{"compound": "monoclinic Ga2O3", "system": "Ti_Ga-Vac_O complex, Ga site with 6 O neighbours at a mean 2.00 Å and O site with 3 Ga neighbours at a mean 1.87 Å, magnetic moment 1 μ_B at q = +2 and 0 μ_B at q = +1, metastable configuration at q = +2", "method": "HSE06", "remark": "one charge is never the lowest (negative U); the pair isn't bound at some charges; the host also self-traps holes; such energies were too low in their lab check", "vertical PL energy, valence band hole captured by the defect at q = +1 [eV]": 0.38, "vertical photoionisation energy for hole release from charge state +2 [eV]": 3.05}
{"compound": "short-circuited SrNbO3(001)/wurtzite GaN(0001)/SrNbO3(001) capacitor with SrO-terminated electrodes", "system": "8-cation-layer film, SrNbO3 (cubic perovskite) strained to the film lattice, abrupt monodomain model", "method": "spin-polarized r2SCAN+rVV10 on geometries relaxed without spin", "remark": "the same calculation in r2SCAN+rVV10 missed its lab check; an electrode reconstructed; carriers spilled into the film in r2SCAN+rVV10, so barriers and fields reflect a pinned band edge, not the interface; includes any change in the interface's bonding", "electron barrier with polarization pointing away from the electrode minus that with it pointing toward the electrode [eV]": 2.77}
{"compound": "near-interface V_O–N defect in the HfO2/GaN(0001) stack", "system": "depth 0.8 Å in a-HfO2 from interface 1 with the Ga face (0001) of GaN", "method": "TASK", "remark": "one site in one model; includes a wider rearrangement of the stack; the same calculation in HSE06 missed its lab check", "Fermi level position above the GaN VBM where the stable charge state changes between +3 and +2 [eV]": 0.44, "Fermi level position above the GaN VBM where the stable charge state changes between +2 and +1 [eV]": 0.35, "Fermi level position above the GaN VBM where the stable charge state changes between +1 and -1 [eV]": 0.70}
{"compound": "dissociation of adsorbed Hf(NH2)F3 into adsorbed Hf(NH2)F2 and F on the Hf/N-terminated HfN(100) surface", "method": "optB88-vdW//rev-vdW-DF2", "remark": "this method puts whole depositions too far uphill", "surface reaction energy ΔE, each adsorbate in its own cell [eV]": 0.50}
{"compound": "baddeleyite-type HfO2", "system": "La_Hf-Ta_Hf complex, charge +1, spin 1/2, about C1 symmetry, nucleus: O with 2 Hf at 2.04 to 2.09 Å, 1 O at 2.09 Å and 1 La at 2.35 Å, with the most spin", "method": "HSE06", "¹⁷O hyperfine coupling (Axx + Ayy + Azz)/3 [MHz]": -57.7, "anisotropic ¹⁷O hyperfine coupling constant b (A∥ = a + 2b) [MHz]": -78.7, "e²qQ/h for ¹⁷O [MHz]": -7.81, "η_EFG": 0.34, "net spin within the atom's Voronoi cell [electrons]": 0.473, "integrated s spin density inside the atomic PAW sphere [electrons]": 0.010}
{"compound": "GaN", "system": "Mn_Ga-Be_i complex, charge +1, Cs symmetry, local vibrational mode: the 5th highest of 7, in a phonon gap", "method": "r2SCAN", "remark": "its lab check passed, but had no case like this", "harmonic ¹⁴N → ¹⁵N isotope shift for an N atom 1.73 Å from the defect Be atom [cm⁻¹]": -2.9}
{"compound": "rutile TiO2–GeO2 with (101) superlattice ordering", "system": "fully relaxed P21/c cell, repeat of 1 + 3 cation layers", "method": "PBEsol", "remark": "not checked against measurements", "lowest zone-center optical phonon frequency of the 48-atom cell without LO-TO splitting [cm⁻¹]": 39, "ω_max(Γ) (optical modes, 48-atom cell, no LO-TO splitting) [cm⁻¹]": 804}
{"compound": "CuAu-type In0.5Ga0.5As", "system": "C_As-Te_As complex, alternating In and Ga (001) planes (real alloy largely random), charge state 0", "method": "r2SCAN", "remark": "such values missed their lab check, which had only other elements; one k-point can split like atoms by about 0.3 eV", "initial-state Ga 2p BE shift vs. pristine bulk (one atom, 1.3 Å from defect center) [eV]": -0.01, "ΔEB(In 3d) relative to the perfect crystal (initial state, mean of 2 atoms 3.0 Å from the defect centre) [eV]": -0.04, "ΔEB(In 3d) relative to the perfect crystal (initial state, mean of 2 atoms 3.6 Å from the defect centre) [eV]": 0.18, "initial-state Ga 2p BE shift vs. pristine bulk (one atom, 3.9 Å from defect center) [eV]": -0.27, "initial-state Ga 2p BE shift vs. pristine bulk (one atom, 4.6 Å from defect center) [eV]": 0.29, "ΔEB(In 3d) relative to the perfect crystal (initial state, mean of 2 atoms 5.2 Å from the defect centre) [eV]": 0.12}
{"compound": "amorphous In-Ga-O with In:Ga = 3:1", "system": "O atom (bonded to 2 In and 1 Ga; 2.82 Å from the defect) at an O vacancy (charge +2; the missing O was bonded to 3 In; nearest metals In at 2.2 Å, In at 2.3 Å, In at 2.4 Å, Ga at 3.6 Å and Ga at 3.8 Å)", "method": "LAK on r2SCAN geometries", "remark": "such values missed their lab check; a learned potential made the glass; includes a lasting rearrangement of the glass", "electric quadrupole coupling constant C_Q of the O-17 nucleus [MHz]": 5.87}
{"compound": "GaP", "system": "Si_P, total magnetization (μB): 1 for q = 0, 0 for q = -1", "method": "HSE06 + one-dimensional multiphonon theory", "remark": "from an extrapolated curve; near or past the s-wave limit, so it only shows fast capture; such values missed their lab check badly, and real capture can be far faster", "hole capture cross-section σp at 300 K via direct multiphonon emission, defect charge q = -1 before capture [cm²]": 6.3e-13, "hole capture cross-section σp at 150 K via direct multiphonon emission, defect charge q = -1 before capture [cm²]": 9.9e-13, "hole capture cross-section σp at 450 K via direct multiphonon emission, defect charge q = -1 before capture [cm²]": 4.7e-13, "Cp (300 K, direct multiphonon capture, defect charge q = -1 before capture) [cm³/s]": 9.1e-06, "Ea(σp) near 300 K, q = -1 before capture [eV]": -0.02}
{"compound": "single silver adatom at the B-type step edge, with its triangular microfacet, on hafnium (0001)", "method": "PBEsol", "remark": "the same calculation in r2SCAN+rVV10 missed its lab check on metal adatoms", "E_ads at the step foot (vs. free atom, negative = bound) [eV]": -3.626}
{"compound": "an O vacancy with added F near the interface of amorphous ZrO2 on amorphous Al2O3", "system": "0.1 Å into the amorphous Al2O3 from interface 1", "method": "HSE06", "remark": "one site in one model; the glass itself may hold the carrier; this method missed its lab check", "trap energy ET − EV for the +2/+1 transition, with respect to the a-ZrO2 valence band [eV]": 0.56, "trap energy ET − EV for the +1/0 transition, with respect to the a-ZrO2 valence band [eV]": 4.62}